PBE0-D3(BJ)//ωB97X-D3(BJ) gives the gas-phase dissociative electron attachment e⁻ + GaMe2(CH2SiMe3) → GaMe2 + CH2SiMe3⁻ (remark: not checked against measurements) an E$_{th}$ (thermochemical, 0 K) of 2.48 eV.
optB88-vdW//rev-vdW-DF2 predicts that scission of surface-bound CF$_{3}$C(O)$_{2}$CHC(O)CF(O)O into surface-bound CF$_{3}$C(O)$_{2}$CHCO and OCFO on Cu(111) (remark: the same calculation in rev-vdW-DF2 missed its lab check) has an activation barrier relative to the adsorbed reactant of 0.50 eV.
DFT (r2SCAN) predicts that an In atom (neighbours O at 2.16, 2.21, 2.30, 2.30 and 2.46 Å; nearest metal Zn at 3.11 Å; 2.21 Å from the defect) with the most spin in its sphere at an O vacancy (charge +1; the missing O was bonded to 1 In and 2 Zn; nearest metals Zn at 2.1 Å, Zn at 2.2 Å, In at 2.2 Å, Zn at 3.5 Å and In at 5.0 Å) in underdense amorphous InGaZnO$_{4}$ of density 5.24 g/cm³ (remark: not checked against measurements; a learned potential made the glass; this method's Ga and In couplings were 30 to 70% too small in two measured radicals; the isotropic part lacks core polarization; this form is never the stable one in HSE06) has an isotropic part of the ¹¹⁵In hyperfine tensor of 3881 MHz, a ¹¹⁵In HFCC (smallest-magnitude principal component) of 3818 MHz, a ¹¹⁵In HFCC (intermediate-magnitude principal component) of 3823 MHz and a ¹¹⁵In A-tensor principal value (largest by absolute value) of 4001 MHz.
r2SCAN+rVV10 predicts that the reaction Si-O + HF → Si-F + H-O of one molecule with one Si-O bond in OSG (SiCOH) with two methyl groups per three Si atoms (modeled as Si$_{27}$C$_{18}$O$_{45}$H$_{54}$) (at one 1.64 Å bond picked for a low transition state, with the attacked Si bonded to 3 O and 1 C, and the leaving O to 2 Si at an angle of 127° to the bond) (remark: not checked against measurements; the glass is a bond-switching model) has an E(pre-reaction complex) − E(empty glass) − E(free molecule) of -0.44 eV.
DD-RSH-CAM + a hydrogenic model with r2SCAN's band mass predicts that Be on In's site in zinc-blende InAs (F-43m) (remark: spin-orbit coupling matters here, and is left out; this method missed its lab check) has an acceptor level (0/-1) above E$_{v}$ of 0.02 eV and an acceptor level (0/-1) below E$_{c}$ of 0.51 eV.
transition-state theory on HSE06-D3(BJ)//r2SCAN+rVV10 predicts that MoO2Cl2 adsorbed on a full inhibitor layer of dichlorodimethylsilane (bound by SiMe2Cl2 + H* → SiC2H6Cl* + HCl; 2.8 per nm²) on amorphous SiO$_{2}$ with 4.1 OH/nm² (1.45 nm² cell) (remark: not checked against measurements; one patch of a glass that a learned potential made; the slab has a lower form; with estimated vibrations) has a 250 °C rate constant for desorption as the intact molecule, as log10(k/s⁻¹) of 12.3.
rev-vdW-DF2 gives the reaction SiH3SiH* → SiH3* + SiH* on Si-terminated C54-TiSi2(111) (remark: not checked against measurements) a surface reaction energy ΔE, each adsorbate in its own cell of -0.10 eV.
r2SCAN ΔSCF on HSE06 geometries gives a Ga atom (bonded to 3 N at 1.98 to 2.01 Å and 1 Si at 2.52 Å; 0.0 Å from the defect's centre; 0.5 Å into the GaN from the interface at the Ga face (0001) of GaN) at a Ga dangling bond (backed by three N) (charge -1; 0.5 Å into the GaN from the interface at the Ga face (0001) of GaN) in a stack of Si$_{3}$N$_{4}$/GaN (polar faces) (remark: atoms' shifts narrowly missed their lab check; one small model of the interface; the defect has rebonded away from its first site) a shift in the gallium 2p core-electron binding energy from its mean inside the pristine GaN of -0.51 eV.
RPA+rSE@PBEsol//r2SCAN+rVV10 predicts that HfCl$_{4}$(ads) on bare β-phase Si$_{3}$N$_{4}$(10-10) (coverage 0.76 per nm², intact) (remark: not checked against measurements; partly dissociated, with a bond stretched by over 18%; at best metastable, as a reacted form is lower in r2SCAN+rVV10) has an adsorption energy E$_{ads}$ (negative = exothermic) of -2.03 eV.
DFT (r2SCAN) gives oxygen vacancy with 2 incorporated hydrogen atoms near the interface of amorphous HfO$_{2}$ on amorphous In$_{2}$O$_{3}$ (0.0 Å into the amorphous HfO2 from interface 1) (remark: one site in one model; a lower structure may be missing; the passivant doesn't stay bonded at the defect; a nearby site is lower; a lower state of another sort isn't counted; its depth differs with its charge; not checked against measurements) a passivation reaction energy at the midgap Fermi level of amorphous In$_{2}$O$_{3}$, chemical potential set by H$_{2}$ molecules (negative if exothermic) of -3.07 eV.
HSE06 on r2SCAN geometries (VASP) gives Cd on Ga's site at the coherent twin boundary on (111) in cubic gallium phosphide (F-43m) (a rotation twin, charge -1, relative to its site in the bulk on the polar fault's lower-energy side) (remark: not checked against measurements; uncertain by about 0.005 eV from the potential step across the fault) an E$_{site}$ (hexagonal stacking, 1.2 Å from the fault midplane toward the anion face) of -0.029 eV and a site energy ΔE in a cubic stacking environment, 2.0 Å from the centre of the planar defect towards the cation-terminated face of -0.008 eV.
rev-vdW-DF2 predicts that the reaction of adsorbed ZnCl with adsorbed H to form adsorbed Zn and adsorbed HCl on Ni(111) (remark: this method missed its lab check; no saddle was found on the path) has an E$_{a}$ along the proposed path (from separately adsorbed reactants) of 1.56 eV.
optB88-vdW//r2SCAN+rVV10 gives the reaction [C2H3O2]* + Hf(NMe2)4 → NMe2* + [C2H3O2]Hf(NMe2)3* (Hf(NMe2)4 = tetrakis(dimethylamido)hafnium) at a full inhibitor layer of acetic acid (bound by AcOH + OH* → C2H3O2* + H2O; 5.7 per nm²) on native cobalt oxide, modelled as wurtzite CoO(0001) with 5.7 bridging OH/nm² (1.40 nm² cell) (remark: not checked against measurements; an unconfirmed saddle; this method nearly closes the oxide's gap) an apparent activation energy relative to the separated reactants of 0.78 eV and a reaction barrier from the adsorbed state of 1.52 eV.
r2SCAN-D4/SMD//B3LYP-D4 predicts that the reaction of H$_{2}$O with Si(SiH$_{3}$)(OSiH$_{3}$)$_{3}$ in water to give SiH$_{3}$(OH) and Si(OH)(SiH$_{3}$)(OSiH$_{3}$)$_{2}$ (undissociated molecules at 1 mol/L in pure water, no explicit solvent) (remark: checked against only a few measurements) has a G(products) − G(reactants) at 25 °C of 6.1 kJ/mol.
r2SCAN+rVV10 gives the etch step *RuO2Cl + *Cl → RuO2Cl2(g) (the Ru is an adatom, and takes Cl from the terrace) on Ru(0001) at a terrace loading of 1.0 Cl/nm² (1.01 nm² cell) (remark: not checked against measurements; a structure isn't fully relaxed) an E$_{des}$ of the product from its lowest-energy adsorbed state found of 6.13 eV.
ωB97X-D3(BJ) predicts that gaseous Zr(MeCp)2Me⁻ (singlet, anion of: methylbis(methylcyclopentadienyl)zirconium) (remark: a ground state's spin is unsure) has a ZPE of 6.963 eV.